First-principles data

* CaCuGe$_3$ (C2/m, no. 12): r²SCAN plasma energy 4.41 eV, v$_F$,rms 7.38 ×10⁵ m/s, resistivity–mean free path product (ρλ) 19.8 ×10⁻¹⁶ Ω m², lowest plasma frequency ω$_p$ 2.46 eV, highest plasma frequency ω$_p$ in any direction 5.33 eV, product of resistivity and electron mean free path along the most favourable axis 14.2 ×10⁻¹⁶ Ω m²
* TiNb$_4$Tc$_5$ (P4/mmm, no. 123): r²SCAN plasma energy 5.54 eV, v$_F$,rms 7.82 ×10⁵ m/s, resistivity–mean free path product (ρλ) 13.1 ×10⁻¹⁶ Ω m², lowest plasma frequency ω$_p$ 5.07 eV, highest plasma frequency ω$_p$ in any direction 5.76 eV, product of resistivity and electron mean free path along the most favourable axis 12.3 ×10⁻¹⁶ Ω m²
* Sr$_3$Ni$_2$Zn$_4$ (C2/m, no. 12): r²SCAN plasma energy 3.46 eV, v$_F$,rms 4.44 ×10⁵ m/s, resistivity–mean free path product (ρλ) 20.1 ×10⁻¹⁶ Ω m², lowest plasma frequency ω$_p$ 2.33 eV, highest plasma frequency ω$_p$ in any direction 4.20 eV, product of resistivity and electron mean free path along the most favourable axis 14.7 ×10⁻¹⁶ Ω m²
* Ti$_5$IrZn$_4$ (P4/mmm, no. 123): r²SCAN plasma energy 2.65 eV, v$_F$,rms 2.73 ×10⁵ m/s, resistivity–mean free path product (ρλ) 20.2 ×10⁻¹⁶ Ω m², lowest plasma frequency ω$_p$ 1.29 eV, highest plasma frequency ω$_p$ in any direction 3.12 eV, product of resistivity and electron mean free path along the most favourable axis 15.2 ×10⁻¹⁶ Ω m²